Calculated properties

Crystal; Space group; Method; Result
tetragonal Au2PbS4; I4_1/a; r²SCAN + SOC; "magnitude of the valence-band spin splitting 0.00 meV; valence-band spin-splitting strength αv 0.00 eV Å; magnitude of the conduction-band spin splitting 0.00 meV; linear spin-splitting coefficient of the conduction band 0.00 eV Å"
monoclinic Pt8NiY3; Cm; r²SCAN; "per-atom electron population of the occupied Y(4d) states 2.0; occupied Y 4d band centre relative to EF -3.15 eV; per-atom electron population of the occupied Ni(3d) states 8.8; occupied Ni 3d band centre relative to EF -1.56 eV; per-atom electron population of the occupied Pt(5d) states 9.0; occupied Pt 5d band centre relative to EF -3.56 eV"
alpha-CrF4; -; r²SCAN+U+rVV10; "Vzz at the Cr nucleus -6.37 ×10²¹ V/m²; asymmetry parameter of the electric field gradient at Cr 0.62; Cr NQCC (absolute value) 23.1 MHz; highest NQR transition frequency for Cr 12.3 MHz"
tetragonal YAsS; P4/nmm; r²SCAN; "R(450 nm) 25 %; R(550 nm) 45 %; R(633 nm) 59 %; R(650 nm) 60 %"